Computed values

- BiSbS3 (space group P21/m): r²SCAN magnetic moment per atom 0.0 μB per atom
- orthorhombic GaAl4As5 (space group Imm2): r²SCAN+rVV10 magnetic moment per atom 0.0 μB per atom
- rhombohedral AgPtTe3 (space group R3m): optB86b-vdW magnetic moment per atom 0.0 μB per atom
- tetragonal V4OsSi3 (space group P-4m2): r²SCAN magnetic moment per atom 0.0 μB per atom
- tetragonal AcBiTe (space group I4/mmm): r²SCAN magnetic moment per atom 0.0 μB per atom
- hexagonal AuI (space group P-6m2): r²SCAN magnetic moment per atom 0.0 μB per atom
- ZrCl (space group R-3m): r²SCAN+D4 magnetic moment per atom 0.0 μB per atom
- rhombohedral Ti6C3O4 (space group R-3m): r²SCAN magnetic moment per atom 0.0 μB per atom